[DFT (LDA)] ordered In1.5Ga0.5O3 [R3], tungsten on the indium site (site 3 of 3), 1 in 12 (remark: doubtful: the moment doesn't fit the electron count, so bands are partly filled on this k-mesh): net spin moment of the cell = 1.88 μB, largest spin moment on one atom = 1.403 μB
[DFT-PBEsol] Co3InSnS2 [R-3m], antimony on the tin site, 1 in 4 (remark: doubtful: the moment doesn't fit the electron count, so bands are partly filled on this k-mesh): net spin moment of the cell = 0.786 μB, largest spin moment on one atom = 0.079 μB
[PBE+D3(BJ)] ordered GaSe0.5S0.5 [P3m1], chlorine on the selenium site (site 4 of 4), 1 in 12 (remark: doubtful): net spin moment of the cell = 0.171 μB, largest spin moment on one atom = 0.011 μB
[DFT (r2SCAN)] Ba3CaRu2O9 [P63/mmc], neutral Ba vacancy (site 1 of 2), 30-atom cell: net spin moment of the cell = 5.992 μB, largest spin moment on one atom = 1.232 μB
[DFT (r2SCAN)] Mg2STe [P3m1], neutral Mg vacancy (next to 1 S and 3 Te), 36-atom cell (remark: doubtful): net spin moment of the cell = 0.222 μB, largest spin moment on one atom = 0.038 μB
[DFT-PBEsol] MgAl2H8, neutral aluminum monovacancy in a sheet, 44-atom cell: net spin moment of the cell = 3 μB, largest spin moment on one atom = 0.721 μB
[HSE03] graphite (C) [P6_3/mmc], boron at a substitutional site (site 1 of 2), under +3% of biaxial strain in the (0001) plane, 1 in 48 (remark: doubtful: differences from other cells or methods may come from unequal k-meshes, smearings or other settings): net spin moment of the cell = 0.000 μB, largest spin moment on one atom = 0.027 μB
[DFT-PBE] V2O5 [Pnma], neutral oxygen monovacancy (site 1 of 4), 28-atom cell: net spin moment of the cell = 2.001 μB
[DFT-PBEsol] Al8As7Bi [Pmm2], neutral aluminum monovacancy (site 3 of 6), 32-atom cell (remark: doubtful): net spin moment of the cell = 0.178 μB, largest spin moment on one atom = 0.018 μB
[DFT-PBEsol] anhydrite (CaSO4) [Cmcm], yttrium on the calcium site, 1 in 8: net spin moment of the cell = 0.926 μB, largest spin moment on one atom = 0.311 μB
[DFT (LDA)] HfSSe [P3m1], bismuth on the selenium site, 11.1% Bi (remark: doubtful): net spin moment of the cell = 0.009 μB, largest spin moment on one atom = 0.004 μB
[DFT-PBE] cubic WO3, neutral hydrogen interstitial defect, 32-atom cell: net spin moment of the cell = 1 μB, largest spin moment on one atom = 0.819 μB